Simulation summary

Q: What does HSEsol give for Bi3AlTa12O36 (Cm)?
A: The energy of formation is -2.72 eV per atom.

Q: What does r2SCAN meta-GGA give for Al4CON2 (I-42m)?
A: The energy of formation is -1.51 eV per atom.

Task: estimate the r2SCAN+U result for Bi2FeGaO6 (R3).
Answer: energy of formation -1.63 eV per atom

Task: estimate the r2SCAN meta-GGA result for MnCo5Al4 (R-3m).
Answer: energy of formation -0.46 eV per atom

Task: estimate the r2SCAN meta-GGA result for In2Ti2O7 (Pnma).
Answer: energy of formation -2.58 eV per atom

Task: estimate the r2SCAN meta-GGA result for GdIrIn (P-62m).
Answer: energy of formation -0.77 eV per atom

Q: What does PBE0 give for MgIn7Si4F24 (P-43m)?
A: The energy of formation is -2.63 eV per atom.

Q: What does r2SCAN+rVV10 give for PdIn32As7P24 (Cm)?
A: The energy of formation is -0.32 eV per atom.

Q: What does r2SCAN+rVV10 give for CaTb2Zn3 (P4/mmm)?
A: The energy of formation is -0.34 eV per atom.

Q: What does r2SCAN+rVV10 give for Ca2ScO3 (Immm)?
A: The energy of formation is -3.20 eV per atom.

Task: estimate the r2SCAN+rVV10 result for Cs2NaTbCl6 (Fm-3m).
Answer: energy of formation -2.54 eV per atom

When KSCN (Pbcm) is measured, the formation enthalpy is -203.4 kJ/mol (298 K).
Task: estimate the r2SCAN+rVV10 result for orthorhombic KSCN.
Answer: energy of formation -0.54 eV per atom

Q: What does r2SCAN meta-GGA give for L10 CrPt (P4/mmm)?
A: The energy of formation is -0.48 eV per atom.

Task: estimate the r2SCAN meta-GGA result for Mn4Co11Ge5 (R-3m).
Answer: energy of formation -0.23 eV per atom

Q: What does r2SCAN meta-GGA give for BaSr2PbF8 (R-3m)?
A: The energy of formation is -3.81 eV per atom.

Task: estimate the r2SCAN+rVV10 result for Ba3Al3N5 (P-1).
Answer: energy of formation -1.24 eV per atom

Q: What does r2SCAN meta-GGA give for Cu4P3Se4 (P-1)?
A: The energy of formation is -0.19 eV per atom.

Task: estimate the r2SCAN+rVV10 result for TlPm4Te3 (Cmmm).
Answer: energy of formation -1.43 eV per atom

Task: estimate the HSE06 hybrid DFT result for ScVO4 (Cmcm).
Answer: energy of formation -3.01 eV per atom

Task: estimate the rev-vdW-DF2 result for MgIn2S4 (R-3m).
Answer: energy of formation -0.87 eV per atom

Task: estimate the r2SCAN+rVV10 result for Bi3InS6 (P21/m).
Answer: energy of formation -0.49 eV per atom

Task: estimate the r2SCAN+rVV10 result for In2Se5 (Cc).
Answer: energy of formation -0.46 eV per atom

Q: What does r2SCAN meta-GGA give for Er3InS6 (Cmc21)?
A: The energy of formation is -1.97 eV per atom.

Task: estimate the r2SCAN meta-GGA result for Cs4K2Au (I4/mmm).
Answer: energy of formation -0.07 eV per atom

Task: estimate the r2SCANh result for TiV2O4 (Fd-3m).
Answer: energy of formation -2.94 eV per atom

Q: What does r2SCAN meta-GGA give for Ni2Co3O8 (C2/m)?
A: The energy of formation is -1.11 eV per atom.

Task: estimate the r2SCAN meta-GGA result for URh2Sn (Pnma).
Answer: energy of formation -0.67 eV per atom

Q: What does r2SCAN meta-GGA give for Sc4NiCd3 (P4/mmm)?
A: The energy of formation is -0.34 eV per atom.

Task: estimate the r2SCAN meta-GGA result for Eu2MgGa3 (Cm).
Answer: energy of formation -0.51 eV per atom

Q: What does r2SCAN meta-GGA give for Ti5InAl4 (P4/mmm)?
A: The energy of formation is -0.40 eV per atom.

Task: estimate the r2SCAN meta-GGA result for Zr5Ge4 (P63/mcm).
Answer: energy of formation -0.89 eV per atom

Task: estimate the r2SCAN meta-GGA result for WMoB (Fmmm).
Answer: energy of formation -0.31 eV per atom